First-principles data

Sn8Ga6Cd2CuCsTe8 (R-3m) was studied in r2SCAN+rVV10, where its density ρ equals 4.90 g/cm³, its energy relative to the most stable decomposition products equals 123 meV per atom, its cohesive energy of the solid equals 3.03 eV/atom and its density of states at the Fermi level equals 0.07 per eV per atom. Within hybrid DFT (HSE06), Sr17O16(O2) (P-6m2) is found to have a calculated minimum vertical gap between the valence and conduction bands of 3.38 eV. Within DFT (r2SCAN), LiPrSi2O6 (C2/c) is found to have an E_f of -3.1 eV/atom. Cd2HgCs2Te4 (Ibam) was studied in r2SCAN+rVV10, where its energy relative to the most stable decomposition products equals 3 meV per atom. Within DFT (r2SCAN), Ti3ScN4 (Cmmm) is found to have a density ρ of 5.14 g/cm³, an energy relative to the most stable decomposition products of 11 meV per atom, a cohesive energy of the solid of 6.65 eV/atom and a density of states at the Fermi level of 0.38 per eV per atom. Al3CuWTa (P6_3mc) was studied in r2SCAN, from the Fermi surface, where its average Drude plasma frequency equals 3.25 eV. Within r2SCAN+U+rVV10, MoTaHfO6 (P2_1/c) is found to have a magnetization M of 0.0 μB per atom. The (0001) face of Sb4Te7 (R-3m) was studied in r2SCAN+D4, where its surface energy σ equals 0.2 J/m^2. Within r2SCAN+rVV10, the (100) surface of CuPSe2 (C2/c) is found to have a VBM depth below vacuum of 5.1 eV. Within DFT (r2SCAN), RuMg2Sr3O3 (P4/nmm) is found to have a shear modulus μ of 51 GPa and a Young's modulus of 130 GPa. Ge11Si13As2S52 (P1) was studied in r2SCANh, where its magnetization M equals 0.0 μB per atom. Within DFT (r2SCAN), the (1 0 2) face of Pb2Tl2Cu (P4bm) is found to have a surface energy σ of 0.4 J/m^2. Pa3Si5Se2 (I4/mmm) was studied in DFT (r2SCAN), where its density ρ equals 8.31 g/cm³, its energy relative to the most stable decomposition products equals 45 meV per atom, its cohesive energy of the solid equals 5.53 eV/atom and its density of states at the Fermi level equals 0.83 per eV per atom. Within DFT (r2SCAN), Fe3Y2Si5 (P4/mnc) is found to have a volume of 15 Å3/atom. GeP2N4 (Pna2_1) was studied in hybrid DFT (HSE06), where its calculated VBM–CBM gap equals 4.1 eV. Within DFT (r2SCAN), IrSrSb (P2_13) is found to have a volume of 27 Å3/atom. Sc5Ge4 (Pnma) was studied in DFT (r2SCAN), where its density ρ equals 4.80 g/cm³, its energy relative to the most stable decomposition products equals -6 meV per atom, its cohesive energy of the solid equals 4.89 eV/atom and its density of states at the Fermi level equals 0.45 per eV per atom. LaHfN2 (R-3m) was studied in DFT (r2SCAN), where its volume equals 14 Å3/atom. Nb3Ag2O7F3 (P2_1) was studied in r2SCAN+rVV10, where its density ρ equals 5.95 g/cm³ and its cohesive energy of the solid equals 5.78 eV/atom. Sn3Mg2O8 (P-1) was studied in DFT (r2SCAN), where its electronic dielectric permittivity εel (r2SCAN meta-GGA) equals 3.64. ZnV3O8 (Iba2) was studied in r2SCAN+U, where its incompressibility equals 121 GPa. Within r2SCAN+rVV10, Cs2HgSe2 (Pbam) is found to have a density ρ of 5.19 g/cm³, an energy relative to the most stable decomposition products of -37 meV per atom and a cohesive energy of the solid of 2.59 eV/atom. Within hybrid DFT (HSE06), AlZn2AgSe4 (I-42m) is found to have a calculated minimum vertical gap between the valence and conduction bands of 2.16 eV, a calculated Eg^SOC of 2.08 eV, a density ρ of 5.04 g/cm³ and an energy relative to the most stable decomposition products of 9 meV per atom. tungsten trioxide (Cc) was studied in r2SCAN+U, where its E_f equals -2.2 eV/atom. Measurements on WO3 (monoclinic, P21/c) find a formation enthalpy of -842.7 kJ/mol, or -2.184 eV/atom (298 K).